Calculated properties

With LAK ΔSCF on r²SCAN geometries, we obtain for a Zn atom (neighbours O at 1.96, 2.01, 2.07, 2.15 and 2.16 Å; nearest metal Ga at 2.71 Å; 2.9 Å from the defect) at interstitial H (charge +1; as a hydroxyl; nearest metals In at 2.6 Å, Zn at 2.6 Å, In at 2.6 Å, Ga at 2.7 Å and Zn at 2.9 Å) in amorphous InGaZnO4 (cooled at 3 K/ps) (remark: not checked against measurements; a learned potential made the glass; includes a lasting rearrangement of the glass; without the cell's charged background, about 0.2 eV higher per unit of positive charge) a Zn 2p XPS binding energy shift vs. the mean over Zn atoms in the defect-free film of -0.20 eV.